DFT results

HgSn<sub>2</sub>As<sub>2</sub> in C2/m (treated as non-magnetic) was studied in r2SCAN+rVV10, where its mass per unit volume equals 7.38 g cm⁻³, its E<sub>coh</sub> equals 2.77 eV per atom and its N(E<sub>F</sub>) equals 0.267 per eV per atom.
Zr<sub>3</sub>GeO<sub>8</sub> in I-42m was studied in G0W0 with the Bethe-Salpeter equation (from r2SCAN) (remark: estimated for the indirect exciton, with the direct one at 5.69 eV), where its computed E<sub>g</sub>^opt (G0W0+BSE) equals 5.47 eV.
Within DFT-r2SCAN, Bi3Te2S in P-3m1 is found to have a ΔH<sub>f</sub> of -0.22 eV per atom.
Within the study of adsorption in BEEF-vdW (on RPBE's structures), L21 YAg<sub>2</sub>In(110) surface is found to have a BEEF-vdW ensemble uncertainty in the O adsorption energy of 0.29 eV.
Cu<sub>2</sub>MgIn<sub>2</sub>S<sub>5</sub> in I-42d was studied in DFT-HSE06, where its computed E<sub>g</sub> equals 1.58 eV.
Within HSE06 (on a learned potential's structures, which DFT didn't relax again where its forces were small, with any size correction from that potential's own relaxations, and in HSE06's lattice), M'-YTaO4 in P2/c is found to have a HSE06 migration barrier of interstitial Cu along the lowest-energy path of 0.594 eV.
LaHo2Si4 in Immm was studied in DFT-r2SCAN, where its ΔH<sub>f</sub> equals -0.83 eV per atom.
BaSrFe4O8 in P-31m was studied in r2SCAN+U, where its mass per unit volume equals 4.59 g cm⁻³ and its energy above the convex hull of competing phases equals -4 meV per atom.